Calculated properties

amorphous 2:1:2 indium-gallium-zinc oxide, In atom (bonded to 5 O; to 6 O without the defect; 2.56 Å from the defect) at an O vacancy (charge 0; the missing O was bonded to 2 In, 1 Ga and 1 Zn; nearest metals Zn at 1.5 Å, In at 1.9 Å, Ga at 2.5 Å, In at 2.6 Å and Zn at 3.1 Å) by DFT (r2SCAN) (remark: not checked against measurements; a learned potential made the glass; with the core hole its sign may differ) → initial-state contribution to the In 1s binding energy shift from the average over In atoms in the defect-free film -0.03 eV, change in the atom's initial-state In 1s binding energy on introducing the defect 0.25 eV
aqueous conversion of [Fe(CN)(H2O)5]²⁺ (octahedral, sextet, ligand bound by 1 C) to [Fe(HCN)(OH)(H2O)5]²⁺ (pentagonal bipyramidal, sextet, ligand bound by 1 N, protonated at C), balanced by liquid water; ligand, in any protonation state: cyanide by r2SCAN-D4/SMD//B3LYP-D4 with no outer waters (remark: not checked against measurements) → standard Gibbs energy change at 25 °C 4.5 kJ mol⁻¹
gaseous NbS, name: niobium monosulfide by r2SCAN-D4//ωB97X-D3(BJ) (remark: not checked against measurements; a ground state's spin is unsure) → adiabatic electron affinity EA_ad 1.01 eV, vertical detachment energy (VDE) of the anion 1.01 eV
PdAl (P213), interstitial Al by DFT (r2SCAN) (remark: not checked against measurements; its lowest form is Al on Pd's site plus Pd interstitial) → E_f,eff (300 °C, stoichiometric composition) 3.74 eV
a-SiO2 (1 OH per 6 Si, Si36O75H6 supercell), one NH3 molecule, most stable site in a single supercell, center 2.4 Å from the nearest unperturbed host atom, shortest guest–host distance d(N–H) = 1.62 Å by r2SCAN on r2SCAN+rVV10 geometries (remark: not checked against measurements; the glass is a bond-switching model) → solution energy E_sol (gas-phase reference, negative = bound) -0.64 eV
scandium trialuminide (Al3Sc) (Pm-3m), native Sc interstitial (Sc(i)), in an interstitial hole (non-split), lowest formation energy among the sites found by r2SCAN + dilute-defect thermodynamics (remark: not checked against measurements) → apparent defect formation energy at 300 °C, stoichiometric composition 4.51 eV, E_f^eff (300 °C, 0.2 at.% excess Al) 5.79 eV, E_f^eff (300 °C, 0.2 at.% excess Sc) 3.18 eV
initially clean rutile TiO2(110) with 0.9 adsorbed HBr molecules per nm², reaction HBr(g) → HBr(surface, split or whole), 1.15 nm² surface cell by RPBE//r2SCAN+rVV10 (remark: not checked against measurements; sensitive to the slab's thickness) → coverage-averaged reaction energy, 0 → this coverage -0.74 eV
cleavage of the Si–Si bond in the Si cluster model Si(SiH3)3-SiH3 by aqueous OH⁻, adduct-free direct pathway, 1 M etchant, 3 added explicit waters by LC-ωPBE-D3(BJ)/SMD//B3LYP-D4 (remark: this method missed its lab check; the change with temperature is unreliable) → common logarithm of the transition-state theory (TST) rate per bond per second in 1 molar etchant at 80 °C 0.0
the second intermediate in the aqueous cleavage of the Si-O bond of SiF3-OPO(OH)2 (a cluster model of phosphosilicate glass) by HF with H3O⁺, 3 further explicit waters, etchant at 1 mol/L, its parts already together, associative path; at this point: adduct by B3LYP-D4/C-PCM → Si–O(leaving group) distance 1.792 Å
TiN/o-Hf0.5Zr0.5O2/TiN stack in short circuit ((001)-oriented Pca2_1 film, Ti-terminated (111) electrodes), ordered alloy, 8 cation layers thick, TiN (NaCl structure) strained to the film's in-plane lattice, single-domain state, abrupt interfaces, polarization zero at cubic fluorite by PBEsol with a finer k-mesh on r2SCAN+rVV10 geometries (remark: the same calculation in r2SCAN+rVV10 missed its lab check; includes any change in the interface's bonding) → switching-induced shift of the electron injection barrier (P away from minus toward the electrode) 0.25 eV
3C-SiC (space group F-43m) doped with 1.8×10²¹ cm⁻³ Ge occupying 3.7% of the C sites, regularly spaced neutral dopants, constrained to the pristine r2SCAN cell, no SO coupling by DFT (r2SCAN) (remark: not checked against measurements; the valence band edge is ill-defined) → calculated mean energy of the in-gap impurity band above the valence band maximum 0.46 eV, calculated low-energy edge of the impurity band in the forbidden gap, measured from the VB top 0.07 eV, calculated E_top − E_VBM for the impurity band in the gap 0.80 eV, in-gap impurity band (IB) occupancy 100 %, Ge site-projected character of the impurity band (IB) within the bandgap 27 %, contribution of the atoms neighboring Ge to the in-gap impurity band 19 %
Σ17(334)[1-10] STGB in diamond-cubic Si by DFT (r2SCAN) (remark: not checked against measurements; may depend on the cell's size) → work of separation (W_sep) 2.48 J m-2
(O2)_i in low-density a-InGaZnO4 (ρ = 5.24 g cm⁻³), void-adjacent site where it sits as triplet O2 in charge state 0, neither O bonded to a metal by DD-PBE0 (remark: a learned potential made the glass; not checked against measurements, and a related check on crystals missed; one site in one model) → effective two-electron correlation energy (U_eff) 0.08 eV
cleavage of fluorine from surface-bound SiClF3, with SiClF2 and F both staying adsorbed, on tetragonal MoSi2(112) terminated by silicon by harmonic transition-state theory on rev-vdW-DF2 (remark: this method missed its lab check on barriers; only an estimate, as no saddle converged) → lg(k_fwd/s⁻¹) at 200 °C 3.9, lg(k_fwd/s⁻¹) at 300 °C 5.3, lg(k_fwd/s⁻¹) at 400 °C 6.2, 300 °C reverse rate constant per site at unit coverages, log10(k/s⁻¹) -3.4, log10 of the reactive sticking probability at 300 °C -8.3
CH3CH2CHC* on Ru(10-11) by RPBE//rev-vdW-DF2 (remark: the same calculation in rev-vdW-DF2 missed its lab check) → E_form using CH4 gas and H2 gas as references 3.47 eV
clean (111) surface of platinum, reaction RuCp2 → Ru(C5H5)* + C5H5* (RuCp2 = bis(cyclopentadienyl)ruthenium), 1.07 nm² supercell by RPBE//r2SCAN+rVV10 (remark: r2SCAN+rVV10 missed its lab check on barriers; a higher saddle may lie on the way; crowded by its periodic images; its electronic state is in doubt; the adsorbed molecule has a nearly broken bond) → activation barrier relative to the adsorbed state 0.18 eV
titanium disilicide (TiSi2) (Fddd), unsupported (001) film with a thickness of 0.64 nm, made, thickness of 3 atomic layers, top surface covered by an ordered layer of adsorbed oxygen at 5.1 atoms nm⁻², lattice parameters ordered a < b < c by DFT (r2SCAN) → optimized spacing between layers 1 and 2, counted from the top surface 2.192 Å, optimized spacing between layers 2 and 3, counted from the top surface 2.141 Å
perovskite BaTiO3 with 1 Si for Ti in 8 formula units, stress-free, space group Cm, pseudocubic axes a ≤ b ≤ c by DFT (PBEsol) (remark: not checked against measurements; functionals give different space groups) → lattice constant a 3.934 Å, unit-cell edge length b 3.934 Å, cell length c 4.054 Å, cell volume divided by the number of formula units 62.74 Å3, average bond angle at the anions bridging octahedra 172.3 deg, largest departure of a unit-cell angle from 90° 0.1 deg
wurtzite ZnO (P63mc), Cu on Zn's site next to a vacancy of O, charge +2, spin 1/2, about Cs symmetry, nucleus: Zn with 4 O at 1.96 to 2.02 Å, 3.09 Å from the atom with the most spin, mean of 2 alike by hybrid DFT (HSE06) (remark: the isotropic part lacks core polarization) → a_iso(⁶⁷Zn) -1.93 MHz, b(⁶⁷Zn) (hyperfine convention A∥ = a + 2b) -0.22 MHz
zero-bias junction of w-AlN(0001) with Ti-terminated TiN(111) on both sides, single-domain slab with 6 cation planes, TiN in the NaCl structure strained to fit it, atomically abrupt interfaces by r2SCAN+rVV10 (remark: not checked against measurements; the film is so thin that its interfaces distort its middle; sensitive to spin) → D-field in the middle of the film 137.4 μC/cm²
an isolated pair of neutral F and Sb atoms, lowest electronic state found, head-on collision, by centre-of-mass energy by scalar-relativistic r2SCAN (remark: not checked against measurements) → distance of closest approach at 1000 eV 0.4855 Å, distance of closest approach at 3000 eV 0.3171 Å
polar orthorhombic (Pca21) ZrO2 with Y on 12.5% of the cation sites and compensating vacancies on 3.12% of the O sites, single-domain (001) epitaxial film at +2% in-plane biaxial strain, single Zr28Y4O62 SQS, 1 ∥ long axis, 3 ∥ polarization defined relative to the fluorite phase by DFT (PBEsol) (remark: not checked against measurements; a more distorted form of the stress-free polar phase is lower) → stress-form piezoelectric constant (e33) -1.66 C/m², stress-form piezoelectric constant (e31) -1.76 C/m², stress-form piezoelectric constant (e32) -1.45 C/m², stress-form piezoelectric constant (e15) -0.28 C/m², stress-form piezoelectric constant (e24) 0.59 C/m²
bare (-111) surface of monoclinic HfO2, reaction Hf* + CH3SH(g) → Hf(SCH3)* + H* (on O) at a top Hf atom (originally bonded to 6 O), 1.31 nm² surface cell by RPBE//r2SCAN+rVV10 (remark: not checked against measurements) → reaction energy of ligand uptake -0.73 eV
dissociation step *SiHN(CH3)2 → *N(CH3)2 + *SiH on the (111) facet of Mo by harmonic transition-state theory on rev-vdW-DF2 (remark: this method missed its lab check on barriers) → lg(k_fwd/s⁻¹) at 200 °C 8.8, lg(k_fwd/s⁻¹) at 300 °C 9.7, lg(k_fwd/s⁻¹) at 400 °C 10.3, 300 °C reverse rate constant per site at unit coverages, log10(k/s⁻¹) 6.7